1. one F atom interacting with a free-standing 1H-WSe2 monolayer containing one V_Se on its top face: transition-state theory on r2SCAN+rVV10 (remark: not checked against measurements; bonds of the sheet break open; the atom probably desorbs more easily than it passes; rough, by a factor of ten or more; no tunnelling) log10 of the rate of crossing the barrier through the sheet in s⁻¹, from where it lands from above, 25 °C -73.0, log10 of the prefactor for crossing the barrier through the sheet in s⁻¹ (from where it lands from above, 25 °C) 12.7, log10 of the rate of crossing the barrier through the sheet in s⁻¹, from where it lands from above, 400 °C -25.2, log10 of the prefactor for crossing the barrier through the sheet in s⁻¹ (from where it lands from above, 400 °C) 12.7